Simulation summary

When ZnCd4SSe4(11-20) (space group R3m) (d_slab = 8.4 Å) is calculated with HSE, the calculated E_g (direct) is 2.375 eV.

When InAg4(10-11) (space group R-3m) (d_slab = 10.3 Å) is calculated with r2SCAN+D3(BJ) (remark: doubtful), the electronic DOS in a window of about ±0.2 eV centered on the Fermi energy is 0.274 states/eV per atom.

We ran r²SCAN on PtCaSi(010) (space group P21/c) (d_slab = 11.5 Å) and found that its calculated bandgap is 0.0 eV.

When an In(Ag) center (site 1 of 3) in AlGa3Ag4Ba2 (space group C222) (1 out of 12) is calculated with GGA-PBEsol, the electronic DOS in a window of about ±0.4 eV centered on the Fermi energy is 0.558 states/eV per atom.

When a Zn(Al) center in AlNi2Nb (space group P63/mmc) (1 out of 8) is calculated with HSEsol (remark: doubtful: the average over energy may be far from the value at the Fermi level itself, and can even change the other way), the electronic DOS in a window of about ±0.4 eV centered on the Fermi energy is 0.335 states/eV per atom.

We ran r²SCAN on a neutral H interstitial in PtAgBi2O6 (space group R3) (30-atom cell) (remark: doubtful: the average over energy may be far from the value at the Fermi level itself, and can even change the other way) and found that its electronic DOS in a window of about ±0.4 eV centered on the Fermi energy is 0.300 states/eV per atom.

We ran DFT-LDA on a Cd(Ga) center (site 1 of 5) in Ga5In4Zn (space group P1) (1 out of 15) and found that its electronic DOS in a window of about ±0.4 eV centered on the Fermi energy is 0.393 states/eV per atom.

We ran r²SCAN on a Ge(Al) center (next to 4 Rh and 4 Ru) in Al6CoRh3Ru2 (space group Fmmm) (1 out of 12) and found that its unit-cell parameter a is 5.917 Å, its b-axis length is 5.918 Å, its lattice constant c is 17.71 Å, its average distance from the impurity site to the 8 nearest atoms is 2.561 Å and its change in cell volume per atom is 0.086 %.